Computed values

SnKSb (P63mc) was studied in r2SCAN+rVV10 with independent particles and HSE06's gap, where its electronic permittivity by independent particles equals 10.34, its spread of the onset of absorption between polarisations equals 0.65 eV, its limiting solar efficiency of a film 500 nm thick equals 19.1 % and its absorption coefficient at 589 nm equals 19.25 per μm.